According to optB88-vdW//r2SCAN+rVV10, MoCl5 adsorbed on a full inhibitor layer of FC6H4NH2 (bound by FC6H4NH2 → C6H5NF* + ½ H2; 2.7 per nm²), less one molecule per cell, on clean (110) facet of W (1.48 nm² cell) (remark: not checked against measurements) has a ΔE_ads for the molecularly adsorbed state (negative = stable) of -4.40 eV.

At the rev-vdW-DF2//r2SCAN+rVV10 level, the reaction Ru(cymene)(chd) → Ru(chd)* + cymene* (Ru(cymene)(chd) = (1,3-cyclohexadiene)(p-cymene)ruthenium) at a full inhibitor layer of acetic acid (bound by AcOH → C2H3O2* + ½ H2; 5.6 per nm²) on clean (100)-oriented TiN surface (1.78 nm² cell) (remark: not checked against measurements; a surface atom is drawn up, over an unknown barrier; from a constrained structure, not a true saddle; its electronic state is in doubt; the inhibitors move aside, over an unknown barrier) shows a transition-state energy relative to the separated reactants of 5.92 eV, an activation energy from the adsorbed state of 6.42 eV and a ΔETS, inhibited minus uninhibited surface, each at its best site of 5.90 eV.

At the transition-state theory on r2SCAN+rVV10 level, the reaction [C5H4N]* + Ru(tmm)(CO)3 → [C5H4N]Ru(tmm)(CO)2* + CO (Ru(tmm)(CO)3 = tricarbonyl(trimethylenemethane)ruthenium) at a full inhibitor layer of pyridine (bound by pyridine → C5H4N* + ½ H2; 4.7 per nm²) on bare Cu(111) (1.48 nm² cell, gas at 10 Pa) (remark: not checked against measurements; from a constrained structure, not a true saddle; the final products' energy is unknown; with estimated vibrations) shows a log10 of the site-normalised net rate (s⁻¹) at 150 °C, parallel reactions not considered of -37.7, a log10 of the site-normalised net rate (s⁻¹) at 250 °C, parallel reactions not considered of -30.7 and a log10 of the site-normalised net rate (s⁻¹) at 350 °C, parallel reactions not considered of -25.9.

According to r2SCAN+rVV10, the reaction C6H17N2Si* → CH2* + C5H15N2Si* at a full inhibitor layer of bis(dimethylamino)dimethylsilane (bound by SiMe2(NMe2)2 → SiC6H17N2* + ½ H2; 1.9 per nm²) on clean (0001) facet of Ru (1.57 nm² cell) (remark: this method missed its lab check on layers' densities and losses) has an activation barrier of 0.22 eV.